SrErAl3SiO3N4 (space group P63mc, No. 186); r²SCAN; formation energy from the elements: -2.34 eV atom⁻¹